compound	system	functional	remark	result
α-cristobalite SiO2(101) with 4.9 single silanols per nm²	C atom (in C12H31MoN4; bonded to 3 H and N; one of 4 alike) of the adsorbed product of the step O-H* + Mo(NtBu)2(NMe2)2 → O-Mo(NtBu)(NHtBu)(NMe2)2*, coverage 0.61 per nm²	PBEsol ΔSCF on r²SCAN+rVV10 geometries	its lab check passed, but had no case like this; the product may have lower forms	C 1s XPS binding energy referred to the vacuum level of the surface before adsorption and calibrated to a single measured peak 290.56 eV
clean Ru(0001) surface	C atom (in C2H6Ga; bonded to 3 H and Ga; one of 2 alike) of the adsorbed product of the step GaMe3 → GaMe2* + Me*, adsorbed at a surface density of 0.99 × 10¹⁴ per cm²	r²SCAN ΔSCF on r²SCAN+rVV10 geometries	its lab check passed, but had no case like this; the product may have lower forms	C 1s XPS peak position on a Fermi-referenced binding-energy scale calibrated with one measured line 283.04 eV